DFT results

r2SCAN with HSE06 band edges predicts that substitutional La on the Ca site (La_Ca) in breyite (calcium metasilicate) in P1̄, no. 2 (2i site at (0.41, 0.77, 0.35)) (remark: further charges may be stable) has a unpaired electrons (charge +1) of 0.00 and a unpaired electrons (charge 0) of 1. r2SCAN with HSE06 band edges gives Ga vacancy in Mg2GaPN4 in Pmn21 a unpaired electrons (charge -1) of 2, a unpaired electrons (charge -2) of 1 and a unpaired electrons (charge -3) of 0.00.